| crystal | symmetry | case | method | result |
|---|---|---|---|---|
| CoCr2Se4 | #12 | (001) surface, film thickness 16.3 Å | SOGGA | DOS near E_F (about ±0.2 eV) 0.679 states/eV per atom; near-E_F spin polarization 31.65 %; highest spin moment of any atom 2.979 Bohr magnetons |
| V2NAs | #194 | - | DFT (LDA) | DOS near E_F (about ±0.2 eV) 0.786 states/eV per atom |
| BaAg2Al | - | (11-20)-oriented film, film thickness ~11 Å, plane indexed on the ordered lattice, Li replacing the outermost Ag atoms | DFT-r2SCAN | DOS near E_F (about ±0.2 eV) 0.799 states/eV per atom |
| VPd2NiGe2 | #115 | - | DFT-r2SCAN | DOS near E_F (about ±0.2 eV) 0.537 states/eV per atom; near-E_F spin polarization -58.43 %; highest spin moment of any atom 1.843 Bohr magnetons |
| MgV5Ru6 | Immm | (001) surface, 12.6 Å film | DFT-HSE06 | DOS near E_F (about ±0.2 eV) 0.537 states/eV per atom |
| LaZn2In | - | (001)-oriented film, film thickness ~8 Å, plane indexed on the ordered lattice, Cd replacing the outermost In atoms | BEEF-vdW | DOS near E_F (about ±0.2 eV) 0.862 states/eV per atom |
| Ti2CO | I41/amd | (110) surface, 6.0 Å film | SCAN+rVV10 | DOS near E_F (about ±0.2 eV) 0.551 states/eV per atom |
| Ni2AuIn4 | #166 | (10-11) surface, film thickness 7.2 Å | DFT-r2SCAN | DOS near E_F (about ±0.2 eV) 0.557 states/eV per atom |